With r2SCAN, we obtain for an O atom (bonded to 1 In and 2 Ga; 3.23 Å from the defect) at interstitial H (charge +1; as a hydroxyl; nearest metals Ga at 2.3 Å, Ga at 2.6 Å, In at 2.6 Å, In at 3.0 Å and Ga at 3.0 Å) in a-In–Ga–Zn–O with cation ratio In:Ga:Zn = 2:3:1 (remark: such values missed their lab check; a learned potential made the glass) a ¹⁷O quadrupolar coupling constant C_Q of 4.16 MHz and a quadrupolar asymmetry of 0.58. With HSE06 on r2SCAN geometries, we obtain for an O atom (bonded to 3 In and 1 Zn at 2.10 to 2.20 Å) in amorphous oxide of In and Zn in the atomic ratio 2:1 (defect-free, melt-quenched sample 4) (remark: such values missed their lab check; a learned potential made the glass) a ¹⁷O quadrupolar coupling constant C_Q of 1.85 MHz. With r2SCAN, we obtain for an O atom (bonded to 2 In and 1 Zn; 3.14 Å from the defect) at an O vacancy with one H 4.1 Å away (charge +1; as H on metal; the missing O was bonded to 2 Ga and 1 Zn; the metals nearest to the vacant site are Zn at 2.0 Å, Ga at 2.5 Å, Ga at 3.3 Å, In at 3.6 Å and In at 3.7 Å) in low-density a-InGaZnO4 (ρ = 4.75 g/cm³) (remark: such values missed their lab check; a learned potential made the glass; includes a lasting rearrangement of the glass) a ¹⁷O quadrupolar coupling constant C_Q of 6.03 MHz and a quadrupolar asymmetry of 0.60. Calculations on an O atom (bonded to 1 Ga and 2 Zn; 3.24 Å from the defect) at an O vacancy holding one H (charge +1; as H on metal; the missing O was bonded to 1 Ga and 3 Zn; nearest metals Ga at 1.8 Å, Zn at 2.0 Å, Zn at 2.5 Å, Zn at 2.7 Å and Ga at 3.2 Å) in amorphous oxide of Ga and Zn in the atomic ratio 1:5 with r2SCAN (remark: such values missed their lab check; a learned potential made the glass) yield a ¹⁷O quadrupolar coupling constant C_Q of 5.90 MHz and a quadrupolar asymmetry of 0.10.